Simulation summary

Neutral Ge on the Ti site (site 1 of 3) in Ti3GeO8 (No. 3) (cell size N_atoms = 24) was studied in HSEsol, where its calculated max. energy gap near E_F equals 3.871 eV and its calculated ε(lowest unoccupied) − ε(highest occupied) equals 3.871 eV.